Pr2MoC2 (space group P42/mnm, No. 136); r2SCAN meta-GGA (remark: 4f moments left out); magnetic moment per atom: 0.0 Bohr magnetons per atom
AgGa5Te8 (space group P-42m, No. 111); r2SCAN+rVV10; formation energy: -0.4 eV atom⁻¹
KDy(CO3)2 (space group C2/c); PBE0 (remark: 4f moments left out); magnetic moment per atom: 0.0 Bohr magnetons per atom
Li5Mn4O10 (space group P1, No. 1); r2SCAN+U (remark: the magnetic order is undecided); max. atomic moment: 3.29 Bohr magnetons; magnetisation μ_0M: 0.91 T; lowest energy among non-FM spin configurations, referenced to FM: 0.0 meV per magnetic atom